We ran DFT (PBEsol) on Ir2ZnZr in No. 123 (+1.5% biaxial strain in the (110) plane, other dimensions held) and found that its N(E) within ~0.2 eV of E_F is 0.236 states/eV per atom, its mean Fermi speed is 5.663 10⁵ m/s, its strain energy per atom is 10.91 meV atom⁻¹ and its mean in-plane stress σ_∥ (positive = tensile) is 7.426 GPa.

When In2NAs in P3m1 (-1.5% biaxial strain in the (10-10) plane) is calculated with DFT (PBEsol), the cell volume per atom is 20.9 Å3/atom.